Calculated properties

Crystal; Space group; Case; Method; Formation energy of a surface O vacancy [eV]
nickel hafnium oxide NiHf₁₁O₂₄; P1̄; element: O; r2SCAN+U; -0.16
AgMo2O7; P21; element: O; r2SCAN+U; 0.20
K2VO(P2O7); P212121; -; r2SCAN+U; 4.04
Bi₂O₁₂Te₃; P3̄m1; element: O; r2SCAN meta-GGA; 2.17
lithium manganese tungsten oxide Li₂MnW₃O₁₂; P2/c; element: O, u: Mn 0.7; r2SCAN+U with 0.7 eV on Mn; 0.67
MoO₆Te; P2₁/c; element: O, face: (0 0 1); r2SCAN+U; -0.15
HgMoO4; C2/c; element: O; r2SCAN+U; 2.69
barium yttrium iron oxide Ba₂YFeO₅; P2₁/c; -; r2SCAN+U; 4.87
gamma-tungsten(VI) oxide; -; element: O; r2SCAN+U; 3.92
CaFeO₅Si; C2/c; element: O; r2SCAN meta-GGA; 0.62
sodium titanium molybdenum oxide Na₂TiMoO₆; C2; element: O; r2SCAN meta-GGA; 3.73
MnO2; Pbca; element: O; r2SCAN meta-GGA; 1.58
potassium zinc nickel oxide K₂ZnNiO₄; P2/c; element: O; r2SCAN meta-GGA; 1.01
lanthanum tantalum vanadium oxide LaTa₂VO₉; Pna2₁; element: O; r2SCAN meta-GGA; 2.68
Ni3O4; Cmmm; element: O; r2SCAN+U; 1.57
Bi2MgO6; P42/mnm; element: O, face: (1 1 0); r2SCAN meta-GGA; -0.66